DFT results

Er2FeSi2 (space group C2/m) was studied in r2SCAN, where its total moment (4f moments not included) equals 0.00 μB per formula unit.
Within r2SCAN, HoFeC2 (space group Amm2) is found to have a total moment (4f moments not included) of 0.00 μB per formula unit.
Within r2SCAN, TbMn2Ge2 (space group I4/mmm) is found to have a total moment (4f moments not included) of 0.00 μB per formula unit.
Nd3FeGaSe7 (space group P6_3) was studied in r2SCAN, where its total moment (4f moments not included) equals 0.00 μB per formula unit.
Within r2SCAN+rVV10, Dy5Sb3 (space group P63/mcm) is found to have a total moment (4f moments not included) of 0.00 μB per formula unit.
HoCrO3 (space group Pnma) was studied in r2SCAN+U, where its total moment (4f moments not included) equals 0.00 μB per formula unit.
Within r2SCAN+U, ErFeO3 (space group Pnma) is found to have a total moment (4f moments not included) of 0.00 μB per formula unit.
Within r2SCAN, Sm5Ga3 (space group P4/ncc) is found to have a total moment (4f moments not included) of 0.25 μB per formula unit, a magnetization excluding 4f moments of 0.014 T and a percentage spin polarisation at E_F without 4f moments of -3.